Computed values

Calculations on Co2Ag2Ir3 in Cm (+1.6% biaxial strain in the (001) plane) with GGA-PBEsol yield a magnetization M of 0.60 Bohr magnetons per atom. With GGA-PBEsol, we obtain for iron metagermanate (FeGeO3) in Cmcm a ΔE_f of -1.31 eV/atom. With MACE-MPA-0 (machine-learned potential), we obtain for NiMoSb2 in P63/mmc an elastic constant C44 of 103.2 GPa, a Poisson's ratio (Hill) of 0.288, a longitudinal wave speed c_L in a polycrystal of 5.041 km s⁻¹, an aggregate shear-wave velocity V_S of 2.748 km s⁻¹ and a Debye characteristic temperature from elastic data of 344.1 K. Calculations on TlAuCdS2 in P2/c with GGA-PBEsol yield a harmonic average of the effective mass of holes over crystal directions of 0.903 m₀, an isotropic shear modulus μ (Hill approximation) of 7.11 GPa, a Young's modulus E in the Hill approximation of 19.73 GPa, a Poisson's ratio (Hill) of 0.388 and a longitudinal wave speed c_L in a polycrystal of 2.234 km s⁻¹.